monoclinic NaOH(010), 11.8 Å thin film
functional: DFT-r2SCAN
electron affinity χ: 1.12 eV

Lu2Si2O7(110) in C2/m, 5.3 Å thin film
functional: BLYP
electron affinity χ: 2.50 eV

SnSSe in P21/m, two-dimensional (2D) nanosheet, 1L
functional: PBE+D3(BJ)
electron affinity χ: 5.18 eV

SrGeTeS6 in P312, (11-20) surface, 12.7 Å film
functional: DFT-PBEsol
remark: doubtful: the cells may differ in a second way, such as a distortion that only some of them made, so their differences needn't come from the stated change
electron affinity χ: 4.70 eV

HfZrO4, sheet
functional: DFT-PBEsol
electron affinity χ: 3.38 eV

Ga3AlP3As(11-20) in R3m, 9.7 Å thin film
functional: SCAN
electron affinity χ: 4.43 eV

wurtzite BP(10-10), 11.0 Å thin film
functional: DFT-r2SCAN
electron affinity χ: 4.44 eV

InGaS3 in Cm, (010) surface, 3.8 Å film
functional: DFT-PBE
electron affinity χ: 4.53 eV